- rhombohedral V$_2$Hf$_2$N$_3$ (R3m): PBEsol formation energy -1.38 eV/atom
- cubic TiRuSrBaO$_6$ (F$\bar{4}$3m): HSEsol net magnetic moment 0.20 μB/atom
- monoclinic SnAl$_2$Ga$_2$O$_8$ (C2/m): HSE06@PBE calculated band gap 4.54 eV
- monoclinic Au$_4$O$_3$S$_3$ (C2), (001) plane strained biaxially by +3%: LDA lattice constant a 11.15 Å, lattice constant b 4.631 Å, lattice constant c 8.384 Å, density 9.208 g/cm³, mean distance to the nearest neighbour 2.108 Å, shortest distance from Au to its first shell of neighbours 2.006 Å